Simulation summary

When molybdenum niobium tungsten carbide (MoNbWC3) (P3m1, trigonal) is calculated with DFT-PBEsol, the density of states within about 0.2 eV of the Fermi energy is 0.413 states/eV per atom.